Simulation summary

Within SevenNet-0 (machine-learned potential), BaRh2GaAs (space group I4mm) (-1% biaxial strain in the (100) plane) is found to have a min. optical phonon freq. at Γ (imag. as negative) of 59.12 1/cm.